Relaxed structures from a DFT study of an Al vacancy near the interface of pseudomorphic Al0.5Ga0.5N on GaN(0001)

They can include metastable forms and reference structures, such as a clean host or a free molecule. Learned potentials proposed many of the starting structures, and made any amorphous part.

A periodic cell (Al39Ga120N160, charge +3), relaxed in r2SCAN:
319
Lattice="12.7344 0 0 0 11.0283 0 0 0 25.6158" pbc="T T T"
N 3.196 1.835 0.648
N 0.027 1.832 0.705
N 6.382 1.834 0.726
N 9.569 1.834 0.685
N 1.607 4.59 0.677
N 4.788 4.592 0.728
N 7.973 4.59 0.687
N 11.161 4.592 0.728
N 0.014 7.349 0.685
N 3.197 7.35 0.731
N 6.378 7.346 0.689
N 9.567 7.35 0.732
N 1.609 10.117 0.708
N 4.787 10.108 0.678
N 7.976 10.107 0.735
N 11.156 10.107 0.684
Ga 4.782 0.914 1.348
Ga 1.616 0.922 1.36
Ga 7.981 0.919 1.367
Ga 11.156 0.913 1.351
Ga 0.019 3.672 1.361
Ga 3.191 3.665 1.35
Ga 6.389 3.675 1.367
Ga 9.56 3.67 1.357
Ga 1.599 6.428 1.357
Ga 4.794 6.436 1.37
Ga 7.968 6.427 1.357
Ga 11.161 6.434 1.368
Ga 0.01 9.188 1.35
Ga 3.201 9.194 1.36
Ga 6.376 9.184 1.355
Ga 9.571 9.19 1.37
N 1.604 0.92 3.301
N 4.778 0.918 3.295
N 7.969 0.92 3.309
N 11.153 0.918 3.298
N 0.011 3.673 3.303
N 3.189 3.67 3.296
N 6.375 3.676 3.308
N 9.558 3.674 3.303
N 1.598 6.429 3.303
N 4.783 6.432 3.311
N 7.965 6.431 3.303
N 11.153 6.433 3.31
N 0.009 9.19 3.298
N 3.191 9.192 3.303
N 6.371 9.189 3.302
N 9.563 9.191 3.312
Ga 0.009 1.836 3.945
Ga 3.192 1.837 3.949
Ga 6.373 1.836 3.943
Ga 9.561 1.837 3.946
Ga 1.6 4.592 3.947
Ga 4.78 4.592 3.944
Ga 7.967 4.595 3.946
Ga 11.151 4.593 3.943
Ga 0.008 7.353 3.946
Ga 3.189 7.352 3.943
Ga 6.375 7.352 3.947
Ga 9.558 7.351 3.944
Ga 1.599 10.109 3.944
Ga 4.782 10.11 3.946
Ga 7.966 10.108 3.943
Ga 11.153 10.11 3.948
N 0.004 1.837 5.899
N 3.184 1.838 5.901
N 6.366 1.837 5.896
N 9.554 1.837 5.898
N 1.594 4.594 5.899
N 4.774 4.594 5.896
N 7.96 4.595 5.896
N 11.146 4.594 5.897
N 0.002 7.356 5.898
N 3.185 7.355 5.896
N 6.368 7.353 5.897
N 9.552 7.352 5.896
N 1.593 10.112 5.898
N 4.775 10.111 5.899
N 7.96 10.109 5.895
N 11.146 10.111 5.901
Ga 1.592 0.919 6.537
Ga 4.775 0.92 6.534
Ga 7.959 0.919 6.527
Ga 11.145 0.921 6.534
Ga 0 3.674 6.533
Ga 3.185 3.675 6.534
Ga 6.368 3.676 6.527
Ga 9.551 3.677 6.527
Ga 1.593 6.434 6.526
Ga 4.776 6.434 6.527
Ga 7.959 6.434 6.529
Ga 11.143 6.434 6.527
Ga 0.003 9.193 6.533
Ga 3.183 9.192 6.533
Ga 6.368 9.191 6.528
Ga 9.55 9.191 6.528
N 1.586 0.921 8.503
N 4.766 0.923 8.495
N 7.952 0.92 8.487
N 11.139 0.924 8.496
N 3.179 3.674 8.495
N 6.362 3.678 8.485
N 9.543 3.678 8.484
N 12.728 3.673 8.496
N 1.587 6.435 8.483
N 4.77 6.435 8.486
N 7.953 6.435 8.485
N 11.136 6.435 8.486
N -0.001 9.195 8.495
N 3.175 9.195 8.497
N 6.362 9.193 8.485
N 9.543 9.193 8.488
Ga 3.176 1.839 9.126
Ga 6.361 1.841 9.112
Ga 9.541 1.843 9.109
Ga 12.729 1.838 9.127
Ga 1.587 4.6 9.107
Ga 4.773 4.598 9.111
Ga 7.953 4.598 9.111
Ga 11.131 4.597 9.109
Ga 3.178 7.352 9.111
Ga 6.363 7.356 9.111
Ga 9.542 7.353 9.111
Ga 12.729 7.352 9.107
Ga 1.586 10.114 9.129
Ga 4.774 10.111 9.112
Ga 7.95 10.112 9.115
Ga 11.134 10.11 9.109
N 3.167 1.839 11.11
N 6.352 1.841 11.077
N 9.533 1.844 11.073
N 12.725 1.835 11.115
N 1.583 4.605 11.068
N 4.768 4.598 11.075
N 7.947 4.599 11.074
N 11.122 4.598 11.073
N 3.172 7.353 11.076
N 6.36 7.36 11.073
N 9.534 7.354 11.076
N 12.724 7.354 11.069
N 1.58 10.118 11.118
N 4.77 10.113 11.075
N 7.942 10.114 11.082
N 11.128 10.112 11.073
Ga 1.582 0.925 11.725
Ga 4.774 0.917 11.701
Ga 7.941 0.924 11.698
Ga 11.109 0.916 11.691
Ga 3.174 3.696 11.694
Ga 6.358 3.678 11.699
Ga 9.532 3.68 11.703
Ga 12.721 3.698 11.678
Ga 1.579 6.44 11.699
Ga 4.771 6.437 11.691
Ga 7.944 6.434 11.704
Ga 11.127 6.438 11.688
Ga 3.19 9.186 11.688
Ga 6.356 9.191 11.71
Ga 9.532 9.191 11.691
Ga 12.707 9.183 11.69
N 0.007 3.723 13.642
N 4.74 0.903 13.679
N 7.959 0.942 13.668
N 11.066 0.901 13.675
N 3.144 3.688 13.664
N 6.383 3.689 13.665
N 9.499 3.661 13.682
N 1.546 6.426 13.675
N 7.911 6.417 13.68
N 4.8 6.458 13.652
N 11.151 6.458 13.651
N 3.22 9.201 13.66
N 6.318 9.181 13.691
N 9.559 9.213 13.655
N 12.671 9.164 13.673
N 1.602 0.944 13.833
Al 3.24 1.899 14.212
Ga 12.629 1.895 14.194
Al 1.58 4.61 14.244
Al 12.712 7.341 14.243
Al 6.356 7.359 14.249
Ga 1.577 10.02 14.201
Al 11.113 10.108 14.242
Ga 6.348 1.842 14.283
Al 9.508 1.847 14.252
Ga 4.774 4.612 14.267
Al 7.939 4.6 14.252
Ga 11.11 4.613 14.254
Ga 3.18 7.337 14.26
Ga 9.528 7.358 14.255
Al 4.769 10.121 14.265
Ga 7.942 10.114 14.264
Al 1.569 0.934 16.106
N 3.151 1.864 16.134
N 1.532 4.585 16.135
N 12.683 7.34 16.148
N 9.48 1.822 16.161
N 12.715 1.871 16.216
N 4.8 4.623 16.219
N 7.904 4.575 16.158
N 11.148 4.618 16.224
N 6.323 7.347 16.152
N 3.2 7.371 16.231
N 9.562 7.378 16.224
N 1.605 10.114 16.226
N 4.72 10.118 16.19
N 7.972 10.135 16.235
N 11.092 10.097 16.151
N 6.336 1.844 16.282
Ga 4.681 0.938 16.822
Al 7.921 0.921 16.793
Ga 11.095 0.915 16.755
Ga 3.157 3.71 16.847
Al 6.345 3.686 16.792
Ga 9.519 3.681 16.782
Al 12.724 3.701 16.754
Ga 1.568 6.429 16.781
Al 4.776 6.437 16.782
Ga 7.936 6.433 16.781
Al 11.122 6.443 16.766
Al 3.18 9.185 16.77
Ga 6.353 9.19 16.783
Al 9.532 9.194 16.781
Ga 12.699 9.185 16.757
N 7.939 0.94 18.699
N 11.078 0.903 18.736
N 0.017 3.727 18.664
N 6.392 3.696 18.698
N 3.143 3.843 18.716
N 7.93 6.417 18.749
N 4.843 6.48 18.681
N 11.15 6.466 18.67
N 3.23 9.179 18.68
N 9.582 9.223 18.684
N 12.683 9.179 18.737
N 9.506 3.658 18.755
N 1.522 6.448 18.754
N 6.344 9.181 18.754
N 4.609 0.904 18.933
Al 9.481 1.846 19.321
Al 1.611 4.605 19.295
Ga 4.753 4.596 19.288
Al 7.945 4.604 19.326
Ga 11.098 4.646 19.321
Ga 3.207 7.267 19.314
Al 6.383 7.347 19.321
Al 12.69 7.32 19.317
Ga 9.539 7.368 19.326
Ga 7.966 10.115 19.338
Al 11.119 10.108 19.331
Ga 6.381 1.896 19.384
Ga 12.43 2.041 19.393
Ga 1.609 9.755 19.411
Al 4.787 9.995 19.372
N 3.363 1.193 19.545
N 3.309 1.376 20.808
N 9.546 1.814 21.209
N 0.067 1.85 21.235
N 1.556 4.579 21.206
N 7.942 4.569 21.218
N 6.368 7.322 21.214
N 12.691 7.328 21.208
N 4.785 10.016 21.239
N 11.118 10.086 21.214
N 6.457 1.861 21.316
N 4.846 4.623 21.278
N 11.191 4.604 21.278
N 3.228 7.349 21.281
N 9.595 7.366 21.285
N 1.626 10.068 21.271
N 8.012 10.125 21.294
Al 1.579 0.854 21.778
Ga 4.933 0.824 21.877
Al 8.014 0.91 21.887
Ga 11.124 0.887 21.885
Al 0.019 3.697 21.88
Al 6.405 3.685 21.889
Ga 9.553 3.669 21.873
Ga 3.199 3.978 21.917
Ga 7.976 6.416 21.876
Al 11.145 6.427 21.875
Ga 1.57 6.465 21.872
Al 4.826 6.461 21.869
Ga 6.42 9.145 21.893
Al 3.231 9.15 21.898
Al 9.565 9.179 21.875
Ga 12.689 9.155 21.895
N 1.675 0.944 23.651
N 0.052 3.688 23.748
N 4.762 0.893 23.787
N 8.024 0.934 23.765
N 11.139 0.897 23.813
N 3.167 3.651 23.783
N 6.425 3.695 23.766
N 9.536 3.651 23.818
N 1.57 6.408 23.814
N 7.944 6.408 23.823
N 11.196 6.448 23.757
N 4.829 6.451 23.754
N 3.237 9.2 23.761
N 6.358 9.163 23.83
N 9.609 9.207 23.758
N 12.719 9.169 23.822
Ga 0.037 1.836 24.386
Al 3.206 1.826 24.38
Ga 6.406 1.842 24.41
Al 9.571 1.837 24.419
Al 1.585 4.593 24.418
Ga 4.826 4.604 24.42
Al 7.981 4.593 24.418
Ga 11.158 4.596 24.409
Al 0.008 7.343 24.42
Ga 3.206 7.342 24.416
Al 6.388 7.344 24.421
Ga 9.572 7.352 24.411
Ga 1.62 10.11 24.39
Al 4.795 10.092 24.414
Ga 7.99 10.106 24.417
Al 11.153 10.102 24.42

A periodic cell (Al39Ga120N160, charge +3), relaxed in r2SCAN:
319
Lattice="12.7344 0 0 0 11.0283 0 0 0 25.6158" pbc="T T T"
N 3.168 1.835 0.646
N 6.345 1.833 0.707
N 9.531 1.835 0.685
N 12.724 1.833 0.721
N 1.581 4.59 0.68
N 4.762 4.592 0.723
N 7.942 4.591 0.682
N 11.13 4.592 0.732
N 12.722 7.346 0.689
N 3.174 7.35 0.73
N 6.351 7.35 0.684
N 9.539 7.35 0.732
N 1.58 10.11 0.721
N 4.759 10.117 0.661
N 7.946 10.109 0.73
N 11.126 10.105 0.689
Ga 4.752 0.916 1.348
Ga 6.346 9.189 1.35
Ga 1.585 0.921 1.359
Ga 7.947 0.921 1.363
Ga 11.122 0.912 1.354
Ga 3.165 3.666 1.35
Ga 6.362 3.673 1.362
Ga 9.531 3.67 1.357
Ga 12.725 3.675 1.365
Ga 1.574 6.428 1.359
Ga 4.769 6.436 1.369
Ga 7.941 6.428 1.356
Ga 11.134 6.433 1.37
Ga 3.178 9.195 1.359
Ga 9.542 9.19 1.37
Ga 12.715 9.184 1.355
N 1.588 0.92 3.301
N 4.763 0.918 3.293
N 7.949 0.921 3.305
N 11.133 0.918 3.3
N 3.174 3.671 3.295
N 6.36 3.674 3.303
N 9.54 3.674 3.303
N 12.729 3.675 3.306
N 1.583 6.43 3.302
N 4.769 6.431 3.309
N 7.948 6.431 3.302
N 11.136 6.434 3.311
N 3.179 9.192 3.302
N 6.354 9.19 3.297
N 9.543 9.191 3.311
N 12.726 9.189 3.301
Ga 3.176 1.837 3.949
Ga 6.356 1.836 3.945
Ga 9.543 1.838 3.947
Ga 12.727 1.836 3.943
Ga 1.586 4.593 3.946
Ga 4.767 4.592 3.943
Ga 7.951 4.594 3.947
Ga 11.134 4.594 3.944
Ga 3.175 7.352 3.943
Ga 6.36 7.354 3.947
Ga 9.542 7.351 3.946
Ga 12.728 7.352 3.948
Ga 1.585 10.109 3.942
Ga 4.768 10.111 3.946
Ga 7.948 10.109 3.944
Ga 11.136 10.109 3.947
N 3.182 1.838 5.899
N 6.362 1.838 5.897
N 9.547 1.838 5.898
N 12.733 1.838 5.895
N 1.591 4.595 5.897
N 4.772 4.594 5.896
N 7.955 4.595 5.898
N 11.14 4.595 5.895
N 3.181 7.355 5.895
N 6.364 7.355 5.897
N 9.548 7.353 5.897
N 12.732 7.353 5.898
N 1.59 10.111 5.895
N 4.772 10.112 5.898
N 7.955 10.111 5.897
N 11.141 10.11 5.897
Ga 1.589 0.92 6.532
Ga 4.773 0.92 6.535
Ga 7.956 0.92 6.532
Ga 11.141 0.919 6.529
Ga 3.181 3.676 6.532
Ga 6.364 3.676 6.531
Ga 9.549 3.677 6.529
Ga 12.732 3.676 6.529
Ga 1.59 6.434 6.529
Ga 4.772 6.435 6.528
Ga 7.957 6.435 6.529
Ga 11.14 6.433 6.53
Ga 3.181 9.192 6.532
Ga 6.364 9.193 6.532
Ga 9.549 9.191 6.53
Ga 12.733 9.191 6.53
N 1.596 0.922 8.493
N 4.778 0.921 8.496
N 7.961 0.922 8.494
N 11.146 0.921 8.486
N 0.002 3.677 8.487
N 3.185 3.676 8.491
N 6.37 3.676 8.493
N 9.555 3.678 8.486
N 1.594 6.436 8.486
N 4.777 6.436 8.487
N 7.962 6.436 8.485
N 11.146 6.435 8.489
N 0.003 9.193 8.487
N 3.187 9.194 8.493
N 6.368 9.194 8.492
N 9.554 9.193 8.489
Ga 0.002 1.841 9.114
Ga 3.187 1.841 9.118
Ga 6.369 1.839 9.12
Ga 9.559 1.842 9.112
Ga 1.593 4.599 9.111
Ga 4.777 4.598 9.111
Ga 7.966 4.599 9.109
Ga 11.146 4.597 9.115
Ga 0.003 7.356 9.113
Ga 3.184 7.353 9.113
Ga 6.371 7.354 9.109
Ga 9.554 7.354 9.113
Ga 1.592 10.111 9.116
Ga 4.778 10.112 9.119
Ga 7.963 10.11 9.113
Ga 11.148 10.113 9.114
N 0.007 1.84 11.08
N 3.195 1.842 11.092
N 6.372 1.838 11.098
N 9.567 1.843 11.076
N 1.597 4.6 11.073
N 4.781 4.601 11.076
N 7.973 4.601 11.071
N 11.151 4.596 11.081
N 0.009 7.36 11.075
N 3.187 7.355 11.079
N 6.378 7.356 11.072
N 9.559 7.355 11.078
N 1.595 10.112 11.083
N 4.783 10.116 11.096
N 7.967 10.11 11.081
N 11.155 10.117 11.079
Ga 1.594 0.921 11.693
Ga 4.78 0.923 11.707
Ga 7.981 0.92 11.684
Ga 11.155 0.923 11.71
Ga 0.009 3.677 11.7
Ga 3.187 3.69 11.696
Ga 6.379 3.692 11.681
Ga 9.561 3.679 11.704
Ga 1.594 6.435 11.703
Ga 4.783 6.441 11.69
Ga 7.969 6.437 11.699
Ga 11.153 6.436 11.694
Ga 0.006 9.192 11.71
Ga 3.182 9.19 11.694
Ga 6.38 9.188 11.696
Ga 9.566 9.193 11.692
N 6.417 3.714 13.65
N 1.631 0.94 13.662
N 8.022 0.939 13.658
N 11.137 0.908 13.696
N 0.044 3.688 13.666
N 3.162 3.678 13.671
N 9.537 3.662 13.682
N 1.567 6.42 13.678
N 7.944 6.422 13.677
N 4.817 6.46 13.653
N 11.188 6.454 13.657
N 3.214 9.208 13.668
N 6.354 9.172 13.681
N 9.599 9.215 13.657
N 12.72 9.181 13.693
N 4.759 0.909 13.755
Al 3.159 1.879 14.215
Ga 6.431 1.873 14.196
Al 7.985 4.608 14.241
Al 6.383 7.348 14.24
Al 0.011 7.357 14.249
Al 4.786 10.072 14.21
Ga 7.981 10.108 14.25
Ga 0.022 1.841 14.284
Al 9.584 1.848 14.25
Al 1.597 4.605 14.252
Ga 4.785 4.609 14.254
Ga 11.161 4.6 14.261
Ga 3.188 7.343 14.257
Ga 9.569 7.358 14.253
Ga 1.599 10.121 14.274
Al 11.158 10.115 14.252
N 1.564 4.58 16.144
N 7.95 4.582 16.147
N 6.35 7.341 16.148
N 9.549 1.822 16.161
N 3.164 1.856 16.153
N 6.431 1.87 16.235
N 4.832 4.625 16.212
N 11.192 4.61 16.234
N 12.71 7.343 16.153
N 3.221 7.368 16.23
N 9.596 7.377 16.224
N 4.754 10.081 16.166
N 8.002 10.132 16.229
N 11.123 10.098 16.159
Ga 4.79 0.939 16.326
N 0.088 1.842 16.288
N 1.64 10.152 16.272
Al 1.673 0.939 16.825
Al 8.001 0.918 16.76
Ga 11.17 0.915 16.79
Al 0.027 3.683 16.792
Ga 3.193 3.72 16.847
Al 6.386 3.713 16.756
Ga 9.566 3.68 16.782
Ga 1.583 6.423 16.783
Al 4.793 6.441 16.777
Ga 7.974 6.437 16.766
Al 11.157 6.437 16.776
Al 3.18 9.176 16.773
Ga 6.393 9.179 16.763
Al 9.572 9.194 16.779
Ga 12.73 9.187 16.777
N 8.027 0.934 18.671
N 0.043 3.691 18.697
N 6.426 3.745 18.665
N 3.155 3.846 18.718
N 7.955 6.431 18.738
N 4.843 6.489 18.681
N 11.169 6.451 18.678
N 3.188 9.163 18.679
N 6.358 9.171 18.74
N 9.587 9.223 18.683
N 11.16 0.901 18.764
N 9.528 3.656 18.756
N 1.517 6.433 18.753
N 12.684 9.173 18.752
N 1.764 0.941 18.859
Al 9.615 1.846 19.321
Al 1.603 4.597 19.297
Ga 4.75 4.604 19.292
Al 8.002 4.644 19.318
Ga 11.157 4.607 19.327
Ga 3.166 7.257 19.312
Al 6.404 7.315 19.316
Al 12.702 7.34 19.32
Ga 9.573 7.368 19.325
Ga 7.986 10.107 19.338
Al 11.134 10.11 19.333
Ga 0 1.887 19.382
Ga 6.708 2.056 19.398
Al 4.752 9.71 19.421
Ga 1.569 9.976 19.376
N 2.983 1.214 19.527
N 2.97 1.377 20.794
N 9.481 1.814 21.205
N 6.363 1.853 21.244
N 1.523 4.571 21.211
N 7.909 4.568 21.206
N 6.339 7.335 21.206
N 12.664 7.314 21.213
N 4.728 10.04 21.21
N 11.082 10.084 21.221
N 12.702 1.855 21.314
N 4.813 4.629 21.274
N 11.157 4.605 21.288
N 3.203 7.35 21.279
N 9.57 7.366 21.285
N 1.57 10.047 21.303
N 7.977 10.125 21.286
Ga 4.771 0.862 21.784
Al 1.421 0.82 21.862
Al 7.966 0.898 21.882
Ga 11.075 0.898 21.888
Al 6.361 3.706 21.882
Ga 9.53 3.669 21.872
Al 12.705 3.677 21.889
Ga 3.158 3.975 21.917
Ga 7.954 6.422 21.876
Al 11.12 6.42 21.876
Ga 1.538 6.456 21.874
Al 4.794 6.469 21.867
Ga 12.656 9.139 21.894
Al 3.144 9.151 21.899
Ga 6.39 9.159 21.896
Al 9.542 9.179 21.876
N 1.612 0.933 23.71
N 4.699 0.903 23.719
N 6.39 3.69 23.749
N 7.968 0.938 23.751
N 11.082 0.893 23.827
N 0.016 3.694 23.764
N 3.133 3.651 23.782
N 9.499 3.65 23.816
N 1.541 6.408 23.817
N 7.908 6.408 23.819
N 11.161 6.448 23.76
N 4.8 6.45 23.75
N 3.201 9.199 23.76
N 6.316 9.169 23.821
N 9.566 9.207 23.759
N 12.676 9.162 23.83
Al 3.153 1.825 24.379
Ga 6.348 1.838 24.39
Al 9.526 1.837 24.419
Ga 12.712 1.841 24.404
Al 1.548 4.595 24.422
Ga 4.789 4.603 24.417
Al 7.948 4.591 24.415
Ga 11.124 4.597 24.413
Ga 3.175 7.342 24.416
Al 6.354 7.345 24.419
Al 12.708 7.342 24.423
Ga 9.542 7.351 24.412
Ga 1.575 10.098 24.408
Al 4.75 10.102 24.394
Ga 7.953 10.108 24.416
Al 11.115 10.101 24.424

A periodic cell (Al39Ga120N160, charge +4, net moment 1 μB), relaxed in r2SCAN:
319
Lattice="12.7344 0 0 0 11.0283 0 0 0 25.6158" pbc="T T T"
N 3.196 1.835 0.649
N 0.027 1.832 0.706
N 6.382 1.834 0.726
N 9.569 1.834 0.686
N 1.607 4.59 0.679
N 4.788 4.592 0.731
N 7.973 4.59 0.688
N 11.162 4.592 0.729
N 0.014 7.35 0.686
N 6.378 7.347 0.689
N 3.198 7.35 0.732
N 9.568 7.35 0.732
N 1.609 10.117 0.709
N 4.788 10.109 0.679
N 7.976 10.107 0.735
N 11.156 10.107 0.685
Ga 4.782 0.914 1.346
Ga 11.157 0.913 1.348
Ga 3.191 3.665 1.349
Ga 0.011 9.188 1.347
Ga 1.616 0.922 1.357
Ga 7.982 0.918 1.364
Ga 0.019 3.672 1.359
Ga 6.39 3.675 1.365
Ga 9.561 3.67 1.354
Ga 1.599 6.428 1.355
Ga 4.794 6.436 1.369
Ga 7.968 6.427 1.353
Ga 11.162 6.434 1.365
Ga 3.202 9.195 1.357
Ga 6.376 9.185 1.352
Ga 9.572 9.19 1.366
N 1.603 0.92 3.301
N 4.778 0.918 3.295
N 7.968 0.92 3.309
N 11.153 0.918 3.298
N 0.011 3.673 3.304
N 3.188 3.67 3.296
N 6.375 3.676 3.308
N 9.557 3.674 3.303
N 1.597 6.429 3.303
N 4.783 6.432 3.311
N 7.964 6.432 3.303
N 11.153 6.433 3.31
N 0.009 9.191 3.297
N 3.191 9.192 3.303
N 6.37 9.189 3.301
N 9.562 9.191 3.311
Ga 0.007 1.836 3.944
Ga 3.19 1.837 3.949
Ga 6.371 1.836 3.942
Ga 9.559 1.837 3.945
Ga 1.598 4.592 3.946
Ga 4.779 4.592 3.943
Ga 7.966 4.595 3.945
Ga 11.149 4.593 3.942
Ga 0.007 7.354 3.945
Ga 3.188 7.353 3.943
Ga 6.374 7.352 3.946
Ga 9.556 7.351 3.943
Ga 1.597 10.11 3.943
Ga 4.78 10.11 3.945
Ga 7.964 10.108 3.942
Ga 11.152 10.11 3.946
N 0.004 1.837 5.898
N 3.184 1.837 5.9
N 6.366 1.837 5.895
N 9.554 1.837 5.897
N 1.594 4.593 5.899
N 4.774 4.594 5.895
N 7.96 4.595 5.895
N 11.146 4.594 5.895
N 0.002 7.356 5.897
N 3.185 7.355 5.895
N 6.369 7.353 5.896
N 9.552 7.352 5.894
N 1.594 10.112 5.897
N 4.775 10.111 5.898
N 7.96 10.109 5.893
N 11.147 10.111 5.899
Ga 1.594 0.919 6.54
Ga 4.777 0.92 6.537
Ga 7.961 0.918 6.53
Ga 11.147 0.92 6.536
Ga 0.002 3.674 6.536
Ga 3.187 3.674 6.537
Ga 6.37 3.676 6.53
Ga 9.553 3.676 6.53
Ga 1.595 6.434 6.529
Ga 4.778 6.433 6.53
Ga 7.962 6.433 6.531
Ga 11.145 6.433 6.529
Ga 0.005 9.192 6.536
Ga 3.185 9.192 6.536
Ga 6.37 9.191 6.53
Ga 9.553 9.19 6.53
N 1.586 0.92 8.503
N 4.766 0.923 8.494
N 7.952 0.92 8.485
N 11.139 0.924 8.495
N 3.179 3.673 8.494
N 6.362 3.677 8.485
N 9.543 3.678 8.483
N 12.728 3.673 8.496
N 1.587 6.435 8.482
N 4.77 6.435 8.486
N 7.953 6.435 8.484
N 11.136 6.435 8.484
N -0.001 9.195 8.494
N 3.175 9.194 8.496
N 6.362 9.193 8.484
N 9.543 9.192 8.486
Ga 3.175 1.839 9.13
Ga 6.36 1.841 9.116
Ga 9.54 1.842 9.113
Ga 12.728 1.837 9.131
Ga 1.586 4.6 9.111
Ga 4.772 4.597 9.115
Ga 7.951 4.598 9.115
Ga 11.13 4.597 9.112
Ga 3.177 7.351 9.114
Ga 6.362 7.356 9.114
Ga 9.541 7.353 9.115
Ga 12.728 7.352 9.11
Ga 1.585 10.113 9.132
Ga 4.772 10.111 9.115
Ga 7.949 10.111 9.118
Ga 11.133 10.11 9.112
N 3.166 1.838 11.111
N 6.352 1.841 11.076
N 9.533 1.843 11.072
N 12.725 1.835 11.115
N 1.582 4.604 11.069
N 4.768 4.597 11.075
N 7.947 4.598 11.073
N 11.122 4.597 11.073
N 3.172 7.352 11.076
N 6.36 7.359 11.073
N 9.534 7.354 11.075
N 12.723 7.353 11.068
N 1.579 10.118 11.118
N 4.77 10.113 11.074
N 7.942 10.114 11.081
N 11.127 10.111 11.072
Ga 1.581 0.924 11.728
Ga 4.775 0.915 11.702
Ga 7.942 0.923 11.7
Ga 11.109 0.915 11.693
Ga 3.174 3.696 11.696
Ga 6.359 3.677 11.7
Ga 9.532 3.679 11.706
Ga 12.72 3.697 11.68
Ga 1.579 6.44 11.701
Ga 4.771 6.437 11.692
Ga 7.944 6.433 11.706
Ga 11.126 6.438 11.69
Ga 3.19 9.185 11.69
Ga 6.356 9.191 11.711
Ga 9.532 9.191 11.694
Ga 12.707 9.183 11.692
N 0.007 3.722 13.643
N 4.74 0.902 13.68
N 7.96 0.941 13.667
N 11.066 0.9 13.674
N 3.144 3.687 13.666
N 6.384 3.688 13.665
N 9.499 3.66 13.682
N 1.546 6.426 13.675
N 7.911 6.417 13.68
N 4.8 6.457 13.652
N 11.15 6.458 13.651
N 3.22 9.2 13.659
N 6.318 9.18 13.691
N 9.559 9.212 13.655
N 12.671 9.163 13.672
N 1.602 0.943 13.835
Al 3.24 1.897 14.208
Ga 12.627 1.894 14.195
Al 1.578 4.61 14.241
Al 12.711 7.341 14.243
Al 6.357 7.358 14.25
Ga 1.577 10.017 14.201
Al 11.112 10.107 14.243
Ga 6.35 1.841 14.282
Al 9.508 1.846 14.253
Ga 4.776 4.612 14.262
Al 7.94 4.6 14.253
Ga 11.109 4.613 14.255
Ga 3.18 7.337 14.259
Ga 9.528 7.358 14.257
Al 4.77 10.119 14.264
Ga 7.942 10.113 14.264
Al 1.566 0.931 16.102
N 3.151 1.862 16.136
N 1.532 4.585 16.136
N 12.683 7.339 16.149
N 9.48 1.821 16.161
N 12.715 1.871 16.216
N 4.8 4.622 16.219
N 7.905 4.574 16.158
N 11.149 4.617 16.225
N 6.323 7.345 16.152
N 3.2 7.37 16.231
N 9.562 7.377 16.224
N 1.606 10.113 16.226
N 4.72 10.116 16.189
N 7.972 10.133 16.235
N 11.092 10.096 16.151
N 6.337 1.843 16.281
Ga 4.687 0.933 16.815
Al 7.923 0.919 16.793
Ga 11.095 0.913 16.755
Ga 3.158 3.706 16.812
Al 6.348 3.684 16.791
Ga 9.52 3.679 16.781
Al 12.721 3.699 16.753
Ga 1.567 6.432 16.777
Al 4.776 6.438 16.779
Ga 7.938 6.431 16.781
Al 11.121 6.441 16.767
Al 3.179 9.185 16.769
Ga 6.354 9.189 16.782
Al 9.532 9.193 16.782
Ga 12.698 9.185 16.756
N 7.94 0.938 18.698
N 11.077 0.901 18.736
N 0.018 3.724 18.665
N 6.394 3.694 18.698
N 3.146 3.897 18.693
N 7.93 6.415 18.75
N 4.84 6.478 18.681
N 11.151 6.464 18.671
N 3.229 9.179 18.68
N 9.582 9.222 18.684
N 12.683 9.177 18.737
N 9.506 3.655 18.755
N 1.525 6.448 18.753
N 6.344 9.179 18.753
N 4.609 0.908 18.928
Al 9.481 1.844 19.322
Al 1.585 4.618 19.305
Ga 4.781 4.608 19.299
Al 7.95 4.604 19.327
Ga 11.095 4.645 19.323
Ga 3.206 7.272 19.317
Al 6.386 7.348 19.322
Al 12.688 7.322 19.317
Ga 9.539 7.368 19.326
Ga 7.967 10.113 19.338
Al 11.118 10.107 19.331
Ga 6.388 1.893 19.387
Ga 12.425 2.037 19.395
Ga 1.607 9.753 19.411
Al 4.787 9.992 19.372
N 3.37 1.191 19.538
N 3.31 1.381 20.797
N 9.545 1.813 21.21
N 0.065 1.851 21.236
N 1.557 4.577 21.207
N 7.941 4.569 21.219
N 6.367 7.322 21.214
N 12.692 7.328 21.208
N 4.783 10.02 21.237
N 11.118 10.085 21.214
N 6.457 1.862 21.317
N 4.845 4.623 21.279
N 11.191 4.604 21.278
N 3.228 7.35 21.282
N 9.595 7.365 21.286
N 1.627 10.071 21.27
N 8.012 10.125 21.295
Al 1.573 0.855 21.779
Ga 4.935 0.824 21.878
Al 8.015 0.909 21.888
Ga 11.122 0.885 21.886
Al 0.016 3.696 21.883
Al 6.408 3.684 21.892
Ga 9.553 3.668 21.874
Ga 3.199 3.986 21.929
Ga 7.977 6.416 21.876
Al 11.144 6.427 21.875
Ga 1.569 6.469 21.875
Al 4.827 6.465 21.871
Ga 6.42 9.146 21.892
Al 3.23 9.153 21.898
Al 9.565 9.179 21.875
Ga 12.688 9.156 21.895
N 1.675 0.945 23.652
N 4.761 0.894 23.787
N 8.023 0.934 23.767
N 11.139 0.897 23.814
N 0.052 3.689 23.75
N 3.167 3.653 23.788
N 6.425 3.696 23.768
N 9.536 3.651 23.819
N 1.57 6.408 23.815
N 7.943 6.409 23.824
N 11.196 6.448 23.758
N 4.829 6.451 23.756
N 3.237 9.201 23.762
N 6.357 9.164 23.83
N 9.608 9.208 23.759
N 12.719 9.169 23.823
Ga 0.036 1.836 24.385
Al 3.206 1.826 24.38
Ga 6.406 1.842 24.41
Al 9.571 1.837 24.418
Al 1.583 4.595 24.42
Ga 4.828 4.605 24.422
Al 7.981 4.594 24.417
Ga 11.157 4.596 24.408
Al 0.007 7.344 24.419
Ga 3.206 7.343 24.415
Al 6.388 7.345 24.42
Ga 9.572 7.352 24.408
Ga 1.62 10.111 24.389
Al 4.795 10.093 24.413
Ga 7.99 10.106 24.415
Al 11.153 10.102 24.419
